* Ba1 C4 Mg3 N8 in R-3m, #166: r²SCAN (remark: doubtful) CBM effective mass 0.54 mₑ